Computed values

formula  system  method  remark  E_th (thermochemical, 0 K) [eV]
gas-phase electron-impact dissociative ionization e + BrCN → CN⁺ + Br + 2e  parent molecule: cyanogen bromide  r2SCAN-D4//ωB97X-D3(BJ)  -  17.74
the gas-phase dissociative electron attachment e⁻ + RuO3F → RuO3⁻ + F  -  PBE0-D3(BJ)//ωB97X-D3(BJ)  not checked against measurements  -0.05
the gas-phase dissociative ionization e⁻ + MoCl(PMe3)2 → Mo(PMe3)2 + Cl⁺ + 2 e⁻  -  ωB97M-V//ωB97X-D3(BJ)  not checked against measurements  17.88
gas-phase dissociative electron attachment e⁻ + Rh(acac)(C2H4) → Rh(acac)⁻ + C2H4  acac: acetylacetonato  ωB97M-V//ωB97X-D3(BJ)  not checked against measurements; a ground state's spin is unsure; spin-contaminated  1.20
the gas-phase dissociative ionization e⁻ + TiCl(OEt) → TiCl + OEt⁺ (rearranged) + 2 e⁻  -  ωB97M-V//ωB97X-D3(BJ)  not checked against measurements; unsure, as CCSD(T) disagrees  11.00
gas-phase ion-pair formation e⁻ + Si(OH)(OtBu) → Si(OtBu)⁺ + OH⁻ + e⁻  -  B2GP-PLYP-D3(BJ)//ωB97X-D3(BJ)  not checked against measurements  9.31
gas-phase electron-impact dissociative ionization e + MoBr(CO)₃ → Mo(CO)₃⁺ + Br + 2e  -  CCSD(T)//ωB97X-D3(BJ)  not checked against measurements  11.11
gas-phase dissociative ionization e⁻ + GeMe(NH2)2 → Ge(NH2)2 + CH3⁺ + 2 e⁻  -  CCSD(T)//ωB97X-D3(BJ)  not checked against measurements  10.81